Ni₉InSb₂ in P-3m1 / HSE / DOS within ~0.4 eV of EF 0.332 states/eV per atom / formation energy referenced to the Pm-3m phases of Ni₃In and Ni₃Sb -0.659 meV atom⁻¹
anatase TiO2 in I41/amd / r2SCAN+D3(BJ) / softest optical mode frequency at q = 0 (negative if unstable) 143.4 1/cm / average ε∞ 6.007 / orientationally averaged refractive index in the long-wavelength limit 2.451 / birefringence (ne − no) -0.093; vs experiment: electronic permittivity 6.25 (anatase, at 600 nm), refractive index 2.54 (anatase, at 550 nm, mean over crystal directions), size of the birefringence 0.073 (anatase, at 589 nm, uniaxial negative)
Ir₅In in P-62m, lattice parameters set to Pt₅In values / r²SCAN / room-temperature resistivity 38.0 uOhm cm
KScPo₂ in P6₃/mmc / DD-RSH-CAM / calculated direct band gap 1.903 eV
Fr₂MnI₅Cl in I4mm / GGA-PBEsol / G_VRH 5.38 GPa / Young's modulus (Voigt–Reuss–Hill average) 13.70 GPa / highest zone-center phonon frequency of the computed cell 311.7 1/cm / largest on-site spin moment 3.047 Bohr magnetons / formation energy referenced to the Fm-3m phases of Fr₂MnCl₆ and Fr₂MnI₆ 6.732 meV atom⁻¹ / νH 0.273
Ni2ScGe2 in I4/mmm / GGA-PBEsol / room-temperature resistivity 25.9 uOhm cm
ZrRh₂Cu in P4/mmm / r²SCAN / resistivity–mean free path product in the basal plane 10.01 10⁻¹⁶ Ω m² / ρ0λ along c 17.61 10⁻¹⁶ Ω m²
ZrRh₂Ga in Immm / GGA-PBEsol / calculated E_gap 0.00 eV